- tetragonal Y2Pd2In (P4/mbm, #127), (100) surface plane, 7.7 Å film: optB86b-vdW density of states within about 0.2 eV of the Fermi level 0.671 states/eV per atom
- L12 Pt3Ag (Pm-3m, #221), (311) surface plane, 7.1 Å film: DFT-PBEsol (remark: doubtful) density of states within about 0.2 eV of the Fermi level 1.209 states/eV per atom
- rock-salt GaP, (001) surface plane, 5.1 Å film: rSCAN density of states within about 0.2 eV of the Fermi level 0.557 states/eV per atom
- MgLa2Zn (P4/mmm), (110) surface, 8.0 Å film: DFT (r2SCAN) (remark: doubtful) density of states within about 0.2 eV of the Fermi level 0.961 states/eV per atom
- hexagonal ScPdSi (P-6m2, #187), (11-20) surface plane, 10.6 Å film: hybrid DFT (HSE06) (remark: doubtful: the cells may differ in a second way, such as a distortion that only some of them made, so their differences needn't come from the stated change) density of states within about 0.2 eV of the Fermi level 0.301 states/eV per atom
- Y3Zn2Si4 (C2/m): hybrid DFT (HSE06) density of states within about 0.2 eV of the Fermi level 0.255 states/eV per atom
- rhombohedral Ru2CoNi (R-3m, #166), (11-20) surface plane, 6.5 Å film: DFT (r2SCAN) density of states within about 0.2 eV of the Fermi level 1.116 states/eV per atom, spin polarisation near the Fermi level -9.18 %, largest spin moment on one atom 2.015 μB
- Lu2Ni2In (P4/mbm), (100) surface, 10.8 Å film: optB88-vdW (remark: doubtful) density of states within about 0.2 eV of the Fermi level 0.669 states/eV per atom
- tetragonal Pt8Sb (I4/mmm, #139), (100) surface plane, 8.4 Å film: DFT-PBEsol density of states within about 0.2 eV of the Fermi level 1.186 states/eV per atom
- Nb3Ag2 (I4/mmm): vdW-DF3-opt1 density of states within about 0.2 eV of the Fermi level 0.679 states/eV per atom
- orthorhombic TaRuSi (Pnma, #62), (010) surface plane, 3.8 Å film: hybrid DFT (HSE06) density of states within about 0.2 eV of the Fermi level 0.412 states/eV per atom
- rhombohedral In5Sn (R32, #155), (10-10) surface plane, 9.9 Å film: BEEF-vdW (remark: doubtful) density of states within about 0.2 eV of the Fermi level 0.405 states/eV per atom